{"compound": "conversion of adsorbed N2O to adsorbed NO plus adsorbed nitrogen on Rh(111) covered beforehand by 1.3 hfac per nm²", "system": "1.57 nm² cell, hfac: hexafluoroacetylacetonate", "method": "harmonic transition-state theory on r²SCAN+rVV10//rev-vdW-DF2", "remark": "the same calculation in rev-vdW-DF2 missed its lab check on clean surfaces' barriers; the slab's lower magnetic state isn't used", "log10 k_fwd (s⁻¹) at 200 °C": 11.1, "log10 k_fwd (s⁻¹) at 300 °C": 11.3, "log10 k_fwd (s⁻¹) at 400 °C": 11.4, "log10(k_rev/s⁻¹) at 300 °C, per site at unit coverages": -6.4, "decadic logarithm of the reactive sticking coefficient at 300 °C in the absence of blocking by the layer": -0.1}
{"compound": "reaction Ir(hfac)(CO)2* → Ir(CO)2* + hfac* on Ir(211) precovered with 5.5 H per nm²", "system": "1.82 nm² cell, hfac: hexafluoroacetylacetonate", "method": "harmonic transition-state theory on rev-vdW-DF2", "remark": "this method missed its lab check on clean surfaces' barriers; may be too fast, as any rise to the separated fragments isn't counted", "log10 k_fwd (s⁻¹) at 200 °C": 10.3, "log10 k_fwd (s⁻¹) at 300 °C": 10.8, "log10 k_fwd (s⁻¹) at 400 °C": 11.2, "decadic logarithm of the reactive sticking coefficient at 300 °C in the absence of blocking by the layer": 0.0}